Computed values

With r2SCAN+rVV10, we obtain for Y8BTe3Se3 [R-3m] a field gradient Vzz (B) of 0.00 ×10²¹ V/m², a field gradient Vzz (Te) of 5.25 ×10²¹ V/m², a field gradient's asymmetry (Te) of 0.02, a field gradient Vzz (Se) of -0.80 ×10²¹ V/m² and a field gradient's asymmetry (Se) of 0.28.
Calculations on CoCl2·6H2O [C2/m] with r2SCAN+U+rVV10 yield a mean Bader basin volume (Co) of 9.6 Å³, a mean Bader basin volume (O) of 16.9 Å³, a mean Bader basin volume (H) of 1.9 Å³ and a mean Bader basin volume (Cl) of 29.7 Å³.
With r²SCAN, we obtain for tetragonal VWRhIr [I-4m2] a mean Bader basin volume (V) of 9.2 Å³, a mean Bader basin volume (W) of 14.1 Å³, a mean Bader basin volume (Rh) of 15.3 Å³ and a mean Bader basin volume (Ir) of 18.0 Å³.
Calculations on orthorhombic Ni2Zn2Al [Imma] with r²SCAN yield a field gradient Vzz (Ni) of -1.71 ×10²¹ V/m², a field gradient's asymmetry (Ni) of 0.45, a quadrupole coupling size (Ni) of 6.71 MHz, a highest NQR line (Ni) of 3.47 MHz, a field gradient Vzz (Al) of 2.61 ×10²¹ V/m² and a field gradient's asymmetry (Al) of 0.45.